{"compound": "hexagonal Zr2CAs", "space_group": "P63/mmc", "method": "r²SCAN", "ΔE_f [eV/atom]": -1.12}
{"compound": "orthorhombic CsMgPdF5", "space_group": "Imma", "method": "r²SCAN", "ΔE_f [eV/atom]": -2.77}
{"compound": "Ir3Se8", "space_group": "R-3", "method": "r²SCAN", "ΔE_f [eV/atom]": -0.35}
{"compound": "monoclinic Sm30O44(O2)", "space_group": "C2/m", "method": "r²SCAN", "ΔE_f [eV/atom]": -3.66}
{"compound": "tetragonal RaZn2As2", "space_group": "I4/mmm", "method": "r²SCAN", "ΔE_f [eV/atom]": -0.77}
{"compound": "rhombohedral K3AcBr6", "space_group": "R3", "method": "r2SCAN0", "ΔE_f [eV/atom]": -2.21}
{"compound": "rhombohedral NiCr2TcO6", "space_group": "R3", "method": "r2SCAN+U", "ΔE_f [eV/atom]": -1.94}
{"compound": "cubic Rb2NaInH6", "space_group": "Fm-3m", "method": "PBEsol", "ΔE_f [eV/atom]": -0.14}
{"compound": "rhombohedral perovskite CsGeI3", "method": "r²SCAN", "ΔE_f [eV/atom]": -0.94}
{"compound": "Na4MoO5", "space_group": "C2/c", "method": "PBE", "ΔE_f [eV/atom]": -1.88}
{"compound": "tetragonal MgAlCrO4", "space_group": "P-4m2", "method": "r2SCANh", "ΔE_f [eV/atom]": -2.99}
{"compound": "tetragonal SrAg2As2", "space_group": "I4/mmm", "method": "r2SCAN+rVV10", "ΔE_f [eV/atom]": -0.53}
{"compound": "Cu2TeS3", "space_group": "Cc", "method": "r²SCAN", "ΔE_f [eV/atom]": -0.14}
{"compound": "1T-SnSe2", "method": "r2SCAN+rVV10", "ΔE_f [eV/atom]": -0.44, "expt.": "formation enthalpy -121.34 kJ/mol, or -0.41919 eV/atom"}
{"compound": "monoclinic Fe3O4", "space_group": "Cm", "method": "r2SCAN+U", "ΔE_f [eV/atom]": -1.63, "expt.": "Fe3O4 (magnetite, Fd-3m): formation enthalpy -1120.9 kJ/mol (298.15 K)"}
{"compound": "monoclinic AcPtH5", "space_group": "P21", "method": "r²SCAN", "ΔE_f [eV/atom]": -0.55}
{"compound": "monoclinic MgPdF6", "space_group": "P21/c", "method": "r2SCAN+rVV10", "ΔE_f [eV/atom]": -2.34}
{"compound": "rhombohedral MnCo6", "space_group": "R-3", "method": "r²SCAN", "ΔE_f [eV/atom]": 0.01}
{"compound": "tetragonal Nb6Ni7Ga6", "space_group": "P-4m2", "method": "PBE", "ΔE_f [eV/atom]": -0.35}
{"compound": "tetragonal K2FeN2", "space_group": "I4/mmm", "method": "r²SCAN", "ΔE_f [eV/atom]": 0.29}
{"compound": "rhombohedral La2GaAlO6", "space_group": "R-3", "method": "PBE", "ΔE_f [eV/atom]": -2.95}
{"compound": "skutterudite ThPt4Ge12", "method": "PBE", "ΔE_f [eV/atom]": -0.39}
{"compound": "NaMnFeF7", "space_group": "Imma", "method": "r2SCAN+U", "ΔE_f [eV/atom]": -2.77}
{"compound": "rhombohedral Sc3US4", "space_group": "R-3m", "method": "r2SCAN+rVV10", "ΔE_f [eV/atom]": -2.04}
{"compound": "triclinic Na3MgNbO5", "space_group": "P1", "method": "r²SCAN", "ΔE_f [eV/atom]": -2.45}
{"compound": "tetragonal Li2BaPbO4", "space_group": "I-42m", "method": "r²SCAN", "ΔE_f [eV/atom]": -1.90}
{"compound": "monoclinic SbI", "space_group": "C2/m", "method": "rev-vdW-DF2", "ΔE_f [eV/atom]": -0.19}
{"compound": "triclinic ordered Se3Br1.5Cl0.5", "space_group": "P1", "method": "r2SCAN+D4", "ΔE_f [eV/atom]": -0.10}
{"compound": "monoclinic NaCu2InI6", "space_group": "Cm", "method": "r2SCAN+rVV10", "ΔE_f [eV/atom]": -0.57}
{"compound": "tetragonal Cs2WBr6", "space_group": "I4/mmm", "method": "r2SCAN+rVV10", "ΔE_f [eV/atom]": -1.31, "expt.": "Cs2WBr6 (Fm-3m): formation enthalpy -1132 kJ/mol, or -1.304 eV/atom (single crystal, 298 K)"}
{"compound": "Al2B2C", "space_group": "P63/mmc", "method": "r²SCAN", "ΔE_f [eV/atom]": -0.01}
{"compound": "K2SrTa2O7", "space_group": "I4/mmm", "method": "PBE", "ΔE_f [eV/atom]": -2.74}